At the r²SCAN level, IrRh4Ni5 (#12) shows a site moments (Ir) of 0.51 μB.